## Ti5ZnGa2(100) surface [I4/mmm], t_film = 6.0 Å
r2SCAN results
surface energy: 1.8 J/m²